Computed values

formula  space group  theory  magnetization M [μB/atom]
lanthanum yttrium oxide  #148  r2SCAN  0.0